Task: estimate the DFT (PBEsol) result for YScTaNbO8 (space group P2, no. 3).
Answer: electron effective mass 2.14 electron masses

Q: What does GFN1-xTB (tight binding) give for ZrSi5N8 (space group I-4, no. 82)?
A: The volume is 11.0 Å³ per atom.

Q: What does DFT (PBEsol) give for PbSb2O6-type NiSb2O6 (remark: without LO-TO splitting)?
A: The highest zone-center phonon is 635 cm⁻¹.

Task: estimate the DFT (PBEsol) result for Mn2PdZn (space group P4/mmm, no. 123) (+2.4% biaxial strain in the (001) plane, other dimensions held) (remark: not the ground state).
Answer: magnetic moment 1.99 μB per atom